At the phonons at Γ and the response to a field (r2SCAN+U) level, 2H-BaNiO3 (space group P63/mmc) (temperature: 600, bands: hse06, carriers: electrons, doping: 19) shows an effective polar optical phonon energy ħω_po of 30 meV. At the DFT (r2SCAN) level, c-hafnium(IV) nitride (temperature: 300, carriers: electrons, doping: 19) shows an effective polar optical phonon energy ħω_po of 74 meV and a longitudinal modulus C_L as entered in AMSET of 398 GPa. According to DFT (r2SCAN), Th3P4-type titanium(IV) nitride (space group #220) (temperature: 300, carriers: electrons, doping: 19) has an effective polar optical phonon energy ħω_po of 68 meV and a longitudinal modulus C_L as entered in AMSET of 198 GPa. According to DFT (r2SCAN), molybdenum trioxide (MoO3) (space group #146) (temperature: 900, carriers: electrons, doping: 19) has an effective polar optical phonon energy ħω_po of 79 meV and a longitudinal modulus C_L as entered in AMSET of 64 GPa.